First-principles data

rVV10+SOC run on VSe2 (P63mc), on the lattice of VS2 finished: density of states within about 0.2 eV of the Fermi energy = 0.778 states/eV per atom
r2SCAN+SOC run on BaZnSn (P63/mmc, No. 194) finished: density of states within about 0.2 eV of the Fermi energy = 0.196 states/eV per atom